Simulation summary

PET-OMat-S (machine-learned potential) run on SnGe2SeTe2 (space group Immm) finished: bulk modulus = 45 GPa